First-principles data

one-shot HSE06 on r2SCAN+rVV10 orbitals and geometries gives a free-standing (011) film of 8 cation layers cut from polar orthorhombic (Pca21) HfO2 (polar axis c, with 2 × (F⁻ added on the positive face and O replaced by F on the negative face) per 37 Å² cell) (remark: not checked against measurements; the bare film is only metastable; it may have no barrier to the lower form; only metastable) an ionisation energy change ΔIE from the bare film (bulk band-edge reference, two-face average) of -0.24 eV.